Simulation summary

1. Pb2MgSSe2 (Immm), +2% isotropic strain within the (010) plane: PBEsol calculated E_gap 0.61 eV
2. ordered Hf0.25Zr0.75O2 (I-42m), -3.6% (001) biaxial strain, out-of-plane dimension fixed: RPBE calculated E_gap 4.17 eV